1. SiHMe3 adsorbed on fluorinated monoclinic HfO2(001), with 7.6 bridging F per nm², molecular adsorbate, areal density 0.95 nm⁻²: r2SCAN+rVV10 (remark: not checked against measurements; one of several forms of this termination; the surface is metastable, as it has a lower form) electronic adsorption energy ΔE$_{ads}$, exothermic negative -0.86 eV
2. adsorbed HfI$_4$ on alpha-cristobalite SiO$_2$(101), 4.9 single SiOH/nm², molecular adsorbate, areal density 0.61 nm⁻²: r2SCAN+rVV10 (remark: this method missed its lab check) electronic adsorption energy ΔE$_{ads}$, exothermic negative -1.05 eV
3. tBuOH adsorbed on Ru(0001), with a quarter layer of O in hcp hollows (2×2), coverage 0.99 per nm², intact: r2SCAN+rVV10 (remark: not checked against measurements) electronic adsorption energy ΔE$_{ads}$, exothermic negative -1.31 eV
4. EtSH adsorbed on amorphous Al2O3 with 7.2 OH per nm², molecular adsorbate, areal density 0.90 nm⁻²: HSE06-D3//r2SCAN+rVV10 (remark: not checked against measurements; one small patch, and a learned potential made the glass; the surface is metastable, as it has a lower form) electronic adsorption energy ΔE$_{ads}$, exothermic negative -0.89 eV